With r2SCAN+rVV10, we obtain for TlOsBr6 (C2/c) an electron effective mass m_n* (density of states) of 3.5 m0, an effective density of states in the conduction band at 300 K of 1.7e+20 cm^-3, an E(next same-spin CB) − E(lowest CB) of 0.00 eV, a hole effective mass m_h* of 1.4 m0, a density of states effective mass of holes of 1.3 m0 and a valence band effective density of states N_v at 300 K of 3.9e+19 cm^-3.
With r2SCAN meta-GGA, we obtain for Ba2CaTeO6 (Fm-3m) an electron effective mass m_n* (density of states) of 0.49 m0, an effective density of states in the conduction band at 300 K of 8.5e+18 cm^-3, an energy of the next conduction band above the lowest one of 1.16 eV, a hole effective mass m_h* of 2.5 m0, a density of states effective mass of holes of 7.9 m0 and a valence band effective density of states N_v at 300 K of 5.5e+20 cm^-3.
Calculations on orthorhombic AlLu3O6 (Cmc2_1, #36) with r2SCAN meta-GGA yield an electron effective mass m_n* (density of states) of 0.42 m0, an effective density of states in the conduction band at 300 K of 6.7e+18 cm^-3, an energy of the next conduction band above the lowest one of 0.74 eV, a hole effective mass m_h* of 2.3 m0, a density of states effective mass of holes of 5.0 m0 and a valence band effective density of states N_v at 300 K of 2.8e+20 cm^-3.
Calculations on C15H11CrNO3 (P-1) with r2SCAN+rVV10 yield an electron effective mass m_n* (density of states) of 9.0 m0, an effective density of states in the conduction band at 300 K of 6.8e+20 cm^-3, an energy of the next conduction band above the lowest one of 0.04 eV, a hole effective mass m_h* of 23 m0, a density of states effective mass of holes of 11 m0 and a valence band effective density of states N_v at 300 K of 8.9e+20 cm^-3.